DFT results

We ran DFT-PBEsol on trigonal La<sub>2</sub>YLuO<sub>6</sub> [P3m1, #156] (remark: without LO-TO splitting) and found that its highest Γ-point phonon frequency is 575 cm⁻¹. When orthorhombic Pb<sub>2</sub>PTaO<sub>6</sub> [Amm2, #38] is calculated with DFT-PBEsol (remark: without LO-TO splitting), the highest Γ-point phonon frequency is 862 cm⁻¹.